First-principles data

At the r²SCAN+U level, Cu1 Ni1 O12 V4 in No. 2 (temperature: 600) shows a four-phonon contribution to the total scattering rate of heat-carrying phonons at 600 K (BTE, r2SCAN+U) of 16.2 % and a MFP above which phonons contribute half of κL at 600 K from the Boltzmann transport equation with r²SCAN+U of 2.0 nm.
At the r²SCAN+U level, Mg1 O5 Ti2 in No. 15 shows a four-phonon contribution to the total scattering rate of heat-carrying phonons at 600 K (BTE, r2SCAN+U) of 10.9 %.